Calculated properties

Within r²SCAN, Sc2Rh4ZnGa [P4/mmm] is found to have a density of electronic states g(E) within roughly 0.4 eV on either side of the Fermi level of 0.312 states/eV per atom.

Within HSE06, Mg substituting for Cd (site 1 of 2) in CdHgSSe [Pm] (1 in 8) (remark: doubtful: it includes the strain energy of another functional's geometry) is found to have a substitution energy of -1.4 eV.

the copper zirconium phosphide CuZrP2 [No. 129] was studied in GGA-PBEsol, where its density of electronic states g(E) within roughly 0.4 eV on either side of the Fermi level equals 0.290 states/eV per atom.

Within GGA-PBEsol, a neutral Cr-on-Al antisite in Cr6AlP [Pm-3] (32-atom cell, from the pure elements) is found to have a defect formation enthalpy ΔHf of 1.2 eV.